ordered Hf0.5Zr0.5O2 (space group Pc), N(O)–Al(Hf) center, polar orthorhombic phase, Hf and Zr in alternate (001) planes, charge +1, spin 1/2, on the O site with 2 Hf and 1 Zr at a mean 2.11 Å, about C1 symmetry, nucleus: Zr with 7 O at 2.04 to 2.30 Å, 3.08 Å from the atom with the most spin by DFT-HSE06 (remark: the isotropic part is numerically unsure by about 3 MHz; the isotropic part lacks core polarization) -> isotropic hyperfine parameter a for zirconium-91 -18.3 MHz
dissociation of adsorbed Ru(acac)2(CO)2 into Ru(CH3C(O)CHC(CH2)O)(acac)(CO)2* and H* over Ru(10-15) at a precoverage of 5.9 CO per nm², 1.69 nm² cell, acac: acetylacetonate by harmonic transition-state theory on optB88-vdW//rev-vdW-DF2 (remark: the same calculation in rev-vdW-DF2 missed its lab check on clean surfaces' barriers; any barrier to entering the layer is left out; may be too fast, as any rise to the separated fragments isn't counted) -> log₁₀ of the reaction probability per gas-surface collision at 300 °C, without blocking by the layer 0.0
gaseous AsMe2Ph, name: dimethyl(phenyl)arsine by binary-encounter-Bethe (BEB) theory on G0W0 levels//ωB97X-D3(BJ) (remark: not checked against measurements) -> total electron impact ionisation cross-section at 70 eV 25.0 Å², total electron impact ionisation cross-section at 100 eV 23.9 Å², total electron impact ionisation cross-section at 200 eV 18.5 Å², total electron impact ionisation cross-section at 500 eV 10.6 Å², total electron impact ionisation cross-section at 1000 eV 6.38 Å²
S substituting for Cu at the metastable form of the coincidence interface of Al-terminated θ-CuAl2(001) with Ta-terminated WC-type TaN(0001), one impurity atom per 1.08 nm², near-coincidence match of 3:15 surface cells, in-plane rotation 15°, misfit accommodated by straining TaN 0.1% and -3.7% by DFT-r2SCAN (remark: not checked against measurements; an idealized interface, with no sites tried inside the TaN; the clean interface may be only metastable; a lower, rearranged form isn't counted; the host has moments that may be an artifact; the conductor would break within itself first; the fracture surfaces are metastable) -> free-surface segregation energy from its most stable form, off the lattice sites beside an empty Cu site, in bulk CuAl2 (negative if bound) (solute on the CuAl2 fracture surface) -2.58 eV
NbSi2 (space group P6222), dissolved Na, rich limits set by the pure elements or spontaneous vacancies, ignoring other compounds by PBEsol on r2SCAN geometries (remark: not checked against measurements) -> activation energy for interstitial diffusion at equilibrium under Nb-rich conditions, referenced to the most stable site 4.39 eV, activation energy for interstitial diffusion at equilibrium under Si-rich conditions, referenced to the most stable site 4.75 eV
adsorbed RuH2(PF3)4 splitting into adsorbed RuH2(PF3)3 and adsorbed PF3 on the Al-terminated (100) facet of RuAl, precovered with 1.9 CH3CH(CH2)CH3 nm⁻², supercell area of 1.61 nm² by harmonic transition-state theory on rev-vdW-DF2 (remark: this method missed its lab check on clean surfaces' barriers; an adsorbed state may be short-lived; may be too fast, as any rise to the separated fragments isn't counted; further bonds break past the saddle) -> base-10 logarithm of the forward reaction rate constant in s⁻¹ at 200 °C 7.9, base-10 logarithm of the forward reaction rate constant in s⁻¹ at 300 °C 8.9, base-10 logarithm of the forward reaction rate constant in s⁻¹ at 400 °C 9.6
niobium(IV) carbide (NbC) (space group Fm-3m), vacancy-mediated nickel diffusion, substituting for C, as a complex with a vacant C site by RPBE on r2SCAN geometries (remark: not checked against measurements; the ideal crystal is unstable in this method) -> binding energy of the solute–vacancy pair (positive values mean binding) -0.04 eV
beta-trisilicon tetranitride, O(i)–O(N) center, N site with 3 Si ligands, mean bond length 1.74 Å, net spin moment 1 μB when the charge is -2 and 0 μB when it is -3 by HISS (remark: one charge is never the lowest (negative U); one vibration describes it poorly; such values missed their lab check) -> SHR in charge state -2, from the geometry of charge state -3 37, effective mode energy in charge state -2, one-dimensional -2/-3 configuration coordinate 52 meV, SHR in charge state -3, from the geometry of charge state -2 41, effective mode energy in charge state -3, one-dimensional -2/-3 configuration coordinate 44 meV, free-to-bound emission linewidth at 0 K (hole capture in charge state -3) 0.52 eV
MoC (space group P-6m2), dissolved Sn, rich limits set by the pure elements or spontaneous vacancies, ignoring other compounds by PBEsol on r2SCAN geometries (remark: not checked against measurements) -> activation energy for interstitial diffusion at equilibrium under Mo-rich conditions, referenced to the most stable site 9.21 eV, activation energy for interstitial diffusion at equilibrium under C-rich conditions, referenced to the most stable site 9.66 eV
Os2Al3 (space group I4/mmm), free-standing 1.42 nm thick (001) film, 10 atomic layers, both faces Al-terminated and cut 1.26 Å above the next Os layer, 300 K, current along [010] by PBEsol on rescaled r2SCAN geometries (remark: not checked against measurements) -> width-normalized ballistic conductance at ΔEF = -0.2 eV 12.8 G₀/nm, width-normalized ballistic conductance at ΔEF = -0.1 eV 10.5 G₀/nm, width-normalized ballistic conductance at ΔEF = +0.1 eV 8.65 G₀/nm, width-normalized ballistic conductance at ΔEF = +0.2 eV 7.98 G₀/nm
amorphous indium gallium zinc oxide with an atomic ratio of In:Ga:Zn = 5:1:3, O atom (bonded to 2 In and 1 Zn; to 2 In and 2 Zn without the defect; 2.77 Å from the defect) at interstitial H (charge +1; as a hydroxyl; nearest metals Zn at 2.4 Å, Zn at 2.5 Å, Zn at 2.5 Å, In at 2.6 Å and In at 2.7 Å) by DFT-r2SCAN (remark: not checked against measurements; a learned potential made the glass; the structure isn't a minimum in HSE06; includes a lasting rearrangement of the glass; without the cell's charged background, about 0.2 eV higher per unit of positive charge; with the core hole its sign may differ) -> initial-state contribution to the O 1s binding energy shift from the average over O atoms in the defect-free film -0.29 eV, ΔEB(O 1s, initial state) with respect to the same site in the defect-free cell -0.53 eV
a-InZnO (In:Zn = 1:1), O atom (bonded to 1 In and 3 Zn; 2.90 Å from the defect) at an O vacancy (charge +2; the missing O was bonded to 1 In and 2 Zn; nearest metals Zn at 2.1 Å, Zn at 2.1 Å, In at 2.5 Å, In at 3.4 Å and Zn at 3.5 Å) by HSE06 on r2SCAN geometries (remark: such values missed their lab check; a learned potential made the glass) -> ¹⁷O quadrupole coupling constant (C_Q) -2.44 MHz
one S atom on a suspended h-BN monolayer with a six-atom vacancy formed by removing one ring, as landed by r2SCAN+rVV10 -> net spin magnetisation 0.00 μB
an O vacancy with 2 N in place of 2 O beside it near the interface of amorphous Al2O3 on amorphous SiO2, 1.2 Å into the amorphous Al2O3 from interface 1 by DFT-r2SCAN (remark: one site in one model; a nearby site is lower; a lower state of another sort isn't counted; includes a wider rearrangement of the stack; a lower structure may be missing; not checked against measurements) -> passivation reaction energy (negative if exothermic) exchanging atoms with N2 molecules and O2 molecules, Fermi level at mid-gap of amorphous Al2O3 5.92 eV
amorphous SiO2 surface with 4.1 OH groups per nm², band of the Si-O stretch of OH bonded to Si (mixed with the bend of OH bonded to Si; motion of the slab's own bonds; the lower in wavenumber of 2 such; one mode per cell) at the reacting site after the step O-H* + SiCl4 → O-SiCl3* + HCl, 1.5 nm² surface cell by DFT-PBEsol (remark: one small patch, and a learned potential made the glass; another conformer than in r2SCAN+rVV10; the product may have lower forms) -> mean internuclear distance r of the bonds taking part in the stretch 1.638 Å
amorphous InGaZnO4 surface with 6.9 OH groups per nm², band of the bend of OH bonded to Ga and In (mixed with the bend of OH bonded to two Zn; the 3rd highest in wavenumber of 3 such; one mode per cell) at the reacting site after the step O-H* + AlMe3 → O-AlMe2* + CH4, 1.2 nm² surface cell by r2SCAN+rVV10 (remark: such values missed their lab check in r2SCAN+rVV10; one small patch, and a learned potential made the glass; the product may have lower forms) -> harmonic vibrational frequency 715 cm⁻¹, harmonic frequency with H replaced by D 523 cm⁻¹